Computed values

When the TS of water-induced In–N bond cleavage in In(OH)F(H2O)–NHIn(OH)2(H2O), an InN cluster model, in aqueous solution (3 further explicit waters, in pure water, hydrolysis; at this point: In-N breaks and H transfer) is calculated with ωB97M-V/SMD//B3LYP-D4, the In-N Wiberg bond order (bond to the leaving group) is 0.11, the intrinsic atomic orbital charge on the central In is 1.60 e and the intrinsic atomic orbital charge on the leaving N is -1.02 e.